DFT results

crystal & symmetry & method & remark & magnetic moment [μB/atom] \\
\hline
Ca$_{5}$Ge$_{3}$ & I4/mcm, no. 140 & r²SCAN+rVV10 & - & 0.0 \\
TiNbBe$_{4}$ & F-43m, no. 216 & r2SCAN & the magnetic order is undecided & 0.0 \\
Sr$_{2}$Ni$_{2}$Cu$_{15}$ & R-3m, no. 166 & r2SCAN & - & 0.0 \\
PrBi2AuO4 & P4/mmm & r²SCAN+rVV10 & 4f moments left out & 0.0 \\
KLaO$_{2}$ & R-3m, no. 166 & HSE06 & - & 0.0 \\
Al$_{2}$SeO$_{6}$ & Pnnm, no. 58 & r²SCAN+rVV10 & - & 0.0 \\
Co$_{2}$AlGe$_{2}$ & P3m1, no. 156 & r2SCAN & - & 0.0 \\
YInSe$_{3}$ & R3m, no. 160 & r²SCAN+rVV10 & - & 0.0 \\
Rh$_{7}$As & Fm-3m, no. 225 & r2SCAN & - & 0.0 \\
ZrTi7Sn16O32 & I222 & r²SCANh & - & 0.0 \\
InAsS4 & I-4 & HSE06+D3 & - & 0.0 \\
Sn$_{6}$SiO$_{8}$ & P6$_{3}$mc, no. 186 & r2SCAN & - & 0.0 \\